Simulation summary

Sc2SbO (space group Pmmn) / r2SCAN meta-GGA / 11 component of the elastic stiffness tensor in Voigt notation 144 GPa / 12 component of the elastic stiffness tensor in Voigt notation 140 GPa / 13 component of the elastic stiffness tensor in Voigt notation 51.9 GPa / 22 component of the elastic stiffness tensor in Voigt notation 159 GPa / 23 component of the elastic stiffness tensor in Voigt notation 27.2 GPa / 33 component of the elastic stiffness tensor in Voigt notation 201 GPa
LaMnRuSi2 (space group I-4m2) / HSE06 hybrid DFT / computed energy band gap 0.00 eV
RbWO(P$_2$O$_7$) (space group P2$_1$/c) / r²SCAN+U / first-neighbor distance r(P–O) 1.48 Å / first-neighbor distance r(W–O) 1.71 Å / first-neighbor distance r(Rb–O) 2.81 Å
RbScTi$_2$O$_6$ (space group C2/c) / r2SCAN meta-GGA / average electron effective mass 2.50 m_0